## monoclinic Sr6RhAu2 (P21/c)
r²SCAN results
total DOS at the Fermi energy calculated with SOC: 0.57 per eV per atom

## HfPt6Al (P4/mmm)
r²SCAN results
average volume of hafnium atoms by Bader partitioning: 11.2 Å^3
average volume of platinum atoms by Bader partitioning: 17.8 Å^3
average volume of aluminum atoms by Bader partitioning: 5.6 Å^3

## LiHoO2 (P21/c)
HSE06 results
remark: 4f levels left out
calculated E_g^dir: 5.70 eV

## rhombohedral K3MnO3Se (R3c)
r2SCAN shifted to the HSE06 gap results
RI at 589 nm (polarization ⊥ c): 1.89
index of refraction for c-polarized light (589 nm): 1.98